Computed values

At the r2SCAN+rVV10 level, wurtzite AlN with Mg on 25% of the cation sites and Hf on 25% of the cation sites (stress-free, one quasi-random Al24Mg12Hf12N48 cell, lowest unconstrained path found for polarization reversal in 48 formula units) shows a volume per cation site (at the transition state) of 23.09 Å³, a c/a ratio (at the transition state) of 1.324 and a calculated band gap (at the transition state) of 1.60 eV.
At the r2SCAN+rVV10 level, wurtzite Al0.75Sc0.25N with La on 2.08% of the cation sites (stress-free, one quasi-random Al35Sc12LaN48 cell, lowest unconstrained path found for polarization reversal in 48 formula units) shows a volume per cation site (at the transition state) of 23.21 Å³, a c/a ratio (at the transition state) of 1.569 and a calculated band gap (at the transition state) of 3.15 eV.
According to r2SCAN+rVV10, lanthanum–titanium co-doped tetragonal HfO₂ (P42/nmc), on 12.5% and 6.25% of cation sites respectively, with 3.12% of O sites vacant as compensation (σ = 0, single SQS configuration, Hf₂₆La₄Ti₂O₆₂) (remark: the tetragonal cell is distorted, and is tetragonal only on average) has a volume per cation site of 34.10 Å³.
At the r2SCAN+rVV10 level, Pca2₁ HfO₂ with La on 6.25% and Ta on 6.25% of the cation sites (0 GPa, one Hf₂₈La₂Ta₂O₆₄ quasirandom supercell, spatially uniform +P to −P switching, cross-plane oxygen motion through Pbcm) shows a volume per cation site (at the transition state) of 33.05 Å³ and a calculated band gap (at the transition state) of 4.12 eV.